DFT results

- Zn₃PBr₂Cl [No. 6]: r²SCAN+rVV10 mh* along b 0.18 m0, hole effective mass along a direction 18° from [101̄] 2.5 m0, hole effective mass along a direction 21° from [101] 2.7 m0
- Tl₃Pm₂AcTe₆ [No. 12]: r²SCAN+rVV10 hole effective mass at 4 degrees from the direction perpendicular to the ab plane 0.22 m0, hole effective mass perpendicular to that direction 0.27 m0
- SrNi₂TeO₆ [No. 146]: r²SCAN+U hole effective mass in the ab plane 5.7 m0, hole effective mass along [001] 4.9 m0
- Tl4ScPu3S8 [R-3m]: r²SCAN+rVV10 hole effective mass in the ab plane 23 m0
- Rb₄NiF₆ [No. 167]: r²SCAN+U hole effective mass along [001] 47 m0
- Ba₃Se₂S [No. 71]: r²SCAN+rVV10 mh* along b 0.68 m0, hole effective mass along [001] 0.97 m0, a-axis hole effective mass 1.0 m0
- C₂H₆ClCuN₇ [No. 14]: r²SCAN+rVV10 mh* along b 20 m0, hole effective mass at 6 degrees from the direction perpendicular to the ab plane 22 m0, mh at 6° to [100] 30 m0
- CsLiSnSe2 [C2/m]: r²SCAN+rVV10 mh at 5° to [100] 0.66 m0, mh* along b 3.0 m0, hole effective mass at 5 degrees from the direction perpendicular to the ab plane 8.6 m0
- LaFeTeO₆ [No. 163]: r²SCAN+U hole effective mass in the ab plane 6.6 m0, hole effective mass along [001] 7.6 m0
- FePS [No. 14]: r2SCAN mh* along b 1.2 m0, mh at 4° to [100] 1.9 m0, hole effective mass at 4 degrees from the direction perpendicular to the ab plane 5.0 m0
- Ba₂YGaS₅ [No. 2]: r²SCAN+rVV10 hole effective mass at 7 degrees from the direction perpendicular to the ab plane 0.44 m0, effective mass of holes at 20° to the ac-plane normal 2.5 m0, mh at 9° to [100] 2.9 m0
- Na₂Mn(PO₄)F [No. 14]: r²SCAN+U effective hole mass mh along the reciprocal axis a* 5.3 m0, hole effective mass along [001] 28 m0, mh* along b 28 m0
- MgCoCrS₄ [No. 74]: r2SCAN mh* along b 2.2 m0, a-axis hole effective mass 8.4 m0, hole effective mass along [001] 8.8 m0
- PbGdCuSe₃ [No. 63]: r²SCAN+rVV10 mh* along b 1.0 m0, a-axis hole effective mass 1.2 m0, hole effective mass along [001] 3.6 m0
- TmBi₂O₄Br [No. 123]: r2SCAN hole effective mass in the ab plane 1.0 m0, hole effective mass along [001] 0.82 m0
- CuFe₂V₃O₁₂ [No. 2]: r²SCAN+U mh* (9° from b) 26 m0